r²SCAN+rVV10 gives orthorhombic Zn₂CrS₄ [Pmn2₁] a largest atom-resolved magnetic moment of 2.72 μ_B, a magnetic polarization J of 0.00 T and an energy change from FM to the most stable non-FM ordering of -7 meV per magnetic atom.
r²SCAN gives CaMgCoSnS4 [Pm] a largest atom-resolved magnetic moment of 2.30 μ_B and a magnetic polarization J of 0.00 T.
r²SCAN+rVV10 predicts that orthorhombic Y₂Mn₃P₄ [Cmce] has a largest atom-resolved magnetic moment of 3.61 μ_B, a magnetic polarization J of 0.29 T, an absolute DOS spin polarization at EF of 24 % and an energy change from FM to the most stable non-FM ordering of -121 meV per magnetic atom.
r²SCAN+U predicts that monoclinic Fe₇O₁₁ [C2/c] has a largest atom-resolved magnetic moment of 3.88 μ_B, a magnetic polarization J of 0.00 T and an energy change from FM to the most stable non-FM ordering of -207 meV per magnetic atom.